r2SCAN meta-GGA run on Cd4Mg2Na3P5 in R-3m finished: magnetic moment per atom = 0.00 μ_B/atom
r2SCAN+rVV10 run on HfBCl in P-3m1 finished: magnetic moment per atom = 0.00 μ_B/atom
r2SCAN meta-GGA run on C15 Fe2La finished: magnetic moment per atom = 1.37 μ_B/atom
r2SCAN meta-GGA run on Fe6Mn2S11 in C2 finished: magnetic moment per atom = 0.00 μ_B/atom
r2SCAN meta-GGA run on YbBO3 in R-3c (remark: the magnetic order is undecided) finished: magnetic moment per atom = 0.20 μ_B/atom
r2SCAN meta-GGA run on ScMnGa in P-62m finished: magnetic moment per atom = 0.00 μ_B/atom
HSE06+D3 run on 1T-tin disulfide finished: magnetic moment per atom = 0.00 μ_B/atom
r2SCAN meta-GGA run on CrFe2CuS5 in Pm finished: magnetic moment per atom = 0.00 μ_B/atom
r2SCAN meta-GGA run on Zn2Tl3F7 in I4/mmm finished: magnetic moment per atom = 0.00 μ_B/atom
DFT (PBE) run on Mn2Ni2N in I4/mmm finished: magnetic moment per atom = 0.00 μ_B/atom
r2SCAN+rVV10 run on Ag2TlNaF6 in P2_1/c finished: magnetic moment per atom = 0.00 μ_B/atom
r2SCAN+rVV10 run on Sn3Cs2Se7 in P1 finished: magnetic moment per atom = 0.00 μ_B/atom
r2SCAN+rVV10 run on MoZr3O9 in P-3 finished: magnetic moment per atom = 0.00 μ_B/atom
r2SCAN meta-GGA run on CuAgF3 in P-1 finished: magnetic moment per atom = 0.00 μ_B/atom
r2SCAN+rVV10 run on Hf5Ge3Te4 in P-3m1 finished: magnetic moment per atom = 0.00 μ_B/atom
r2SCAN+D4 run on BOF in Pmn21 finished: magnetic moment per atom = 0.00 μ_B/atom
DFT (PBE) run on Al2MgSe4 in I-4 finished: magnetic moment per atom = 0.00 μ_B/atom
r2SCAN meta-GGA run on CsAgHgSe2 in Cmme finished: magnetic moment per atom = 0.00 μ_B/atom
DFT (PBE) run on Ga2CoMg in Pnma finished: magnetic moment per atom = 0.00 μ_B/atom
r2SCAN+U run on CoInO3 in P63mc finished: magnetic moment per atom = 0.00 μ_B/atom
vdW-DF-cx run on MgCl2 in Fm-3m finished: magnetic moment per atom = 0.00 μ_B/atom
r2SCAN meta-GGA run on ThSrN4 in C2/m finished: magnetic moment per atom = 0.00 μ_B/atom
r2SCAN meta-GGA run on Rh3ScB in P6_3/mmc (remark: the magnetic order is undecided) finished: magnetic moment per atom = 0.04 μ_B/atom
r2SCAN meta-GGA run on Eu2NBr in P-3m1 (remark: the magnetic order is undecided) finished: magnetic moment per atom = 3.50 μ_B/atom
r2SCAN+U run on Dy2NiO4 in Pbam (remark: 4f moments left out) finished: magnetic moment per atom = 0.00 μ_B/atom
r2SCAN meta-GGA run on Mo4Ba3O13 in I4/mmm finished: magnetic moment per atom = 0.00 μ_B/atom
r2SCAN+rVV10 run on RbCs2Cl3 in P-3m1 finished: magnetic moment per atom = 0.00 μ_B/atom
DFT (PBEsol) run on NiBe (nickel beryllide) in Pm-3m finished: magnetic moment per atom = 0.00 μ_B/atom
r2SCAN meta-GGA run on RaPb4WO8 in P-4n2 finished: magnetic moment per atom = 0.00 μ_B/atom
rev-vdW-DF2 run on Ag2K5Se2Cl3 in P-3m1 finished: magnetic moment per atom = 0.00 μ_B/atom
r2SCAN meta-GGA run on BeSc3C in Pm-3m finished: magnetic moment per atom = 0.18 μ_B/atom
DFT-LDA run on Ni2Si3 in P-3m1 finished: magnetic moment per atom = 0.00 μ_B/atom